Simulation summary

We ran HSE06 on a freestanding sheet of gold(I) sulfate (Fddd) (1 layer) and found that its calculated direct band gap is 3.536 eV.